Computed values

OFR2 run on Ge3Se4 (C2/m, monoclinic) finished: calculated E_g = 0.00 eV